DFT results

Q: What does r2SCAN+U+rVV10 give for monoclinic Ag3MoBr2Cl6 (space group C2/m, #12)?
A: The density of electronic states at εF is 0.19 per eV per atom.